Computed values

1. Rh2CuAgAl8 [P-1]: r2SCAN lattice parameter a 4.669 Å, b-axis length 6.296 Å, c lattice constant 6.932 Å